compound & symmetry & functional & result \\
\hline
Sr$_{6}$RhPt$_{2}$ & #162 & r²SCAN & electrons per atom (filled shells, Rh 4d) 9.2; band centre from the Fermi level (filled shells, Rh 4d) -1.42 eV; electrons per atom (filled shells, Pt 5d) 9.6; band centre from the Fermi level (filled shells, Pt 5d) -2.74 eV \\
ScTiAl$_{2}$ & #123 & r²SCAN & colour CIELAB (L*) 77; colour CIELAB (a*) 0.00; colour CIELAB (b*) 4; colour CIELAB (C*) 4 \\
Mg$_{8}$RhAg$_{2}$ & #71 & r²SCAN & unscreened plasma energy of free electrons 5.38 eV; least unscreened plasma energy over polarisations 4.19 eV; lowest plasmon 11.15 eV; plasmonic quality −ε1/ε2 at 633 nm 0.29; sunlight absorbed by an opaque piece 28 %; daylight through a 10 nm film 22 % \\
Cr$_{9}$FeB$_{6}$ & #87 & r²SCAN & resistivity times mean free path along worst axis 25.8 ×10⁻¹⁶ Ω m² \\
SrCo(AsO$_{4}$)(OH) & #19 & r2SCAN+U & electrons per atom (filled shells, Co 3d) 7.2; band centre from the valence band top (filled shells, Co 3d) -2.38 eV; electrons per atom (filled shells, H 1s) 0.3; band centre from the valence band top (filled shells, H 1s) -6.71 eV; electrons per atom (filled shells, As 4s) 0.5; band centre from the valence band top (filled shells, As 4s) -9.18 eV \\
Zr$_{5}$Te$_{4}$ & #87 & r²SCAN & interband ε2 (0.5 eV) 55; interband ε2 (0.75 eV) 38; interband ε2 (1 eV) 27; interband ε2 (1.25 eV) 23; interband ε2 (1.5 eV) 19; interband ε2 (2 eV) 12 \\
HfNi$_{9}$Zn$_{2}$ & #123 & r²SCAN & bulk modulus 194 GPa \\
ZnTiV(PO$_{4}$)$_{3}$ & #9 & r2SCAN+U & site moments (V) 1.49 μB \\